Calculated properties

formula & space group & experiment & functional & result \\
\hline
ordered Sc2BiSb0.5As0.5 & P2/m, No. 10 & - & r2SCAN+rVV10 & minimum scandium–arsenic bond distance d_min 2.79 angstrom; minimum scandium–antimony bond distance d_min 2.89 angstrom; minimum scandium–bismuth bond distance d_min 2.94 angstrom \\
RhPt6Au & P4/mmm, No. 123 & - & r2SCAN & intensity reflection coefficient at 450 nm 69 %; intensity reflection coefficient at 550 nm 73 %; intensity reflection coefficient at 633 nm 75 %; intensity reflection coefficient at 650 nm 75 % \\
post-perovskite NaNiF3 & - & NaNiF3 (perovskite, Pnma): ordered moment = 2.2 μB (for Ni, neutron diffraction) & r2SCAN+U & max. atomic-sphere spin moment ms 1.74 μ_B; mean spin-splitting energy over the uppermost 1 eV of the occupied bands 0.007 eV; average spin splitting in the lowest 1 eV of unoccupied states 0.004 eV; E(best non-AM order) − E(best AM order) 0.0 meV per magnetic atom \\
VWMoCr & F-43m, No. 216 & - & r2SCAN & saturation magnetic polarisation Js 0.092 T; spin polarization at the Fermi level 17 % \\
Fe2PdPt & Cmmm, No. 65 & - & HSE06 & calculated bandgap 0.0 eV \\
Na6(SO4)2ClF & Fm-3m, No. 225 & - & r2SCAN & electron density-of-states effective mass 0.55 m_0; 300 K effective density of conduction-band states NC 1e+19 per cm³; energy separation to the next conduction band 3.33 eV; hole density-of-states effective mass 36 m_0; effective density of states at the valence band edge at 300 K 5.5e+21 per cm³; ΔE(VB1–VB2) 0.00 eV \\
Ag2InCl5 & Cm, No. 8 & - & r2SCAN+rVV10 shifted to the HSE06 gap & refractive index extrapolated to infinite wavelength 1.87; electronic part of the relative permittivity (εel) 3.48; n at 589 nm 1.91; birefringence in the long-wavelength limit 0.098; birefringence Δn at 589 nm 0.107; reciprocal dispersive power 30 \\
Zr2AlSi & P2_1/m, No. 11 & - & r2SCAN & σ_abs/V for a small spherical nanoparticle in water at λ = 400–700 nm 14 μm²/μm³; σ_abs/V for a small spherical nanoparticle in water at λ = 700–1350 nm 5.9 μm²/μm³ \\
C10H7Br2NO3S & P-1, No. 2 & - & r2SCAN+rVV10 & C 2p orbital occupancy per atom 2.5; occupied C 2p band centre relative to the VBM -4.93 eV; H 1s orbital occupancy per atom 0.7; occupied H 1s band centre relative to the VBM -4.34 eV; O 2p orbital occupancy per atom 4.6; occupied O 2p band centre relative to the VBM -3.52 eV \\
CsHoS2 & P6_3/mmc, No. 194 & - & r2SCAN+rVV10 & 11 component of the elastic stiffness tensor in Voigt notation 87.5 GPa; 12 component of the elastic stiffness tensor in Voigt notation 29.3 GPa; 13 component of the elastic stiffness tensor in Voigt notation 27.2 GPa; 33 component of the elastic stiffness tensor in Voigt notation 97.3 GPa; 44 component of the elastic stiffness tensor in Voigt notation 27.5 GPa \\
K2SrTa2O7 & I4/mmm & - & r2SCAN & K 3p orbital occupancy per atom 6.0; occupied K 3p band centre relative to the VBM -11.86 eV; Ta 5d orbital occupancy per atom 2.4; occupied Ta 5d band centre relative to the VBM -3.64 eV; O 2p orbital occupancy per atom 5.0; occupied O 2p band centre relative to the VBM -2.18 eV \\
V2Co3Ga & Cmmm, No. 65 & - & r2SCAN & principal EFG component Vzz at the V site -2.62 ×10²¹ V/m²; asymmetry parameter η of the V EFG tensor 0.56; magnitude of e²qQ/h at the V site 3.29 MHz; highest V NQR frequency 0.683 MHz; principal EFG component Vzz at the Ga site 5.57 ×10²¹ V/m²; asymmetry parameter η of the Ga EFG tensor 0.37 \\
CaZr(SO4)3 & R3c & - & r2SCAN shifted to the HSE06 gap & refractive index extrapolated to infinite wavelength 1.57; electronic part of the relative permittivity (εel) 2.46; n at 589 nm 1.59; birefringence in the long-wavelength limit 0.000; birefringence Δn at 589 nm 0.000; reciprocal dispersive power 49 \\
RbK2UBr6 & R3, No. 146 & - & r2SCAN+U & average electron effective mass 46.00 m_0 \\
CrW3O12 & P1, No. 1 & - & r2SCAN & shear modulus of elasticity 41.0 GPa; Young's modulus of elasticity 93.9 GPa; Poisson ratio 0.15; calculated density 6.45 g cm⁻³; modulus of hydrostatic compression 36.6 GPa; universal anisotropy index (5G_V/GR + KV/KR − 6) 1.5 \\
Al2Se2IBr & Cm & - & r2SCAN+rVV10 & Al 3p orbital occupancy per atom 1.6; Se 4p orbital occupancy per atom 4.5; occupied Se 4p band centre relative to the VBM -2.97 eV; I 5p orbital occupancy per atom 5.3; occupied I 5p band centre relative to the VBM -1.84 eV; Br 4p orbital occupancy per atom 5.4 \\
LiB15 & Imma & - & r2SCAN & mean atoms-in-molecules (AIM) basin volume for Li 3.7 Å3; mean atoms-in-molecules (AIM) basin volume for B 8.0 Å3 \\
Ag2V2O7 & Fdd2, No. 43 & - & r2SCAN & average spin moment per Ag atom including induced moments 0.77 μ_B \\
Cs2MnGaS4 & Fddd, No. 70 & - & r2SCAN+rVV10 shifted to the HSE06 gap & na(589 nm) 2.42; refractive index along the b axis at 589 nm 2.16; real part of the refractive index for E ∥ c at 589 nm 1.65 \\
Nb2CrMn & P4/mmm, No. 123 & - & r2SCAN & average interband contribution to Im(ε) in the 800–2500 nm range 26 \\
Ra2AcNbO6 & C2/m & - & r2SCAN & electron density-of-states effective mass 0.99 m_0; 300 K effective density of conduction-band states NC 2.5e+19 per cm³; energy separation to the next conduction band 0.89 eV; hole effective mass 1.8 m_0; hole density-of-states effective mass 6.3 m_0; effective density of states at the valence band edge at 300 K 4e+20 per cm³ \\
CaYRhGe2 & C2/m, No. 12 & - & r2SCAN & σ_abs/V for a small spherical nanoparticle in water at λ = 400–700 nm 18 μm²/μm³; σ_abs/V for a small spherical nanoparticle in water at λ = 700–1350 nm 6.3 μm²/μm³ \\
KCeIn2Br6 & R3, No. 146 & - & r2SCAN+U & formation energy from the elements -1.6 eV per atom \\
Rb2PbPuBr8 & P2/m, No. 10 & - & r2SCAN+rVV10 shifted to the HSE06 gap & refractive index at 589 nm for light polarized at 34° to a 1.74; refractive index along the b axis at 589 nm 1.76; refractive index n for 589 nm light polarised at 33° to the c axis 2.14 \\